DFT results

Crystal  Symmetry  Case  Method  Remark  Energy of substitution [eV]
SrScPt2In  I-4m2  Cd at the In position (Cd_In), sublattice concentration 1/5  HSE  -  0.52
Ga4P3As  R3m  Cd at the Ga position (Cd_Ga) (site 6 of 8), sublattice concentration 1/24  GGA-PBEsol  -  1.39
Ga2Te5  I4/m  Sn substituting for Te (4-fold site), 1 in 20  WC  doubtful: it includes the strain energy of another functional's geometry  -0.24
chalcopyrite AgAlSe2  I-42d  O at the Se position (O_Se), sublattice concentration 1/16  BEEF-vdW  doubtful: it includes the strain energy of another functional's geometry  -2.40
Ge3N4  I4_1/amd  Cu at the Ge position (Cu_Ge) (4-fold site), sublattice concentration 1/12  r²SCAN  -  4.52
Fe4TiSi3  P4/mmm  Sb at the Si position (Sb_Si) (site 3 of 3), sublattice concentration 1/12  OFR2  doubtful: it includes the strain energy of another functional's geometry  3.46
Ti5RuFe4  P4/mmm  Hf substituting for Ti (site 1 of 3), 1 in 20  GGA-PBEsol  -  0.45
Hf6In2S  Fm-3m  Sn substituting for In, 1 in 8  PET-OMAD-S+D3(BJ) (machine-learned potential)  -  -0.51
TiSi2-type RuAl2  -  Mn at the Ru position (Mn_Ru), sublattice concentration 1/16  AM05  doubtful: it includes the strain energy of another functional's geometry  1.64
MgAu5As  P4/mmm  Ag at the Au position (Ag_Au) (10-fold site), sublattice concentration 1/20  TM  doubtful: it includes the strain energy of another functional's geometry  0.01
Ca2RuSi2  C2/m  Ge at the Si position (Ge_Si) (3-fold site), sublattice concentration 1/12  vdW-DF3-opt1  doubtful: it includes the strain energy of another functional's geometry  0.15
MgIrCuAl  F-43m  Pd at the Ir position (Pd_Ir), sublattice concentration 1/8  SCAN  doubtful: it includes the strain energy of another functional's geometry  -0.04